As dangling bond (backed by one As, one Ga and one In) with added O near the interface of Al2O3 on As-terminated In0.5Ga0.5As(001), distance from interface 1 0.9 Å, within In0.5Ga0.5As, upper (001) face ending in As and adjoining Al2O3
functional: HISS
remark: one site in one model; the site was built around H, so may be tight; a lower structure may be missing; the passivant doesn't stay bonded at the defect; the defect moves or rebonds away from this site; not checked against measurements
binding energy (positive if bound) relative to a free O atom (Fermi level at the CBM of In0.5Ga0.5As): 6.01 eV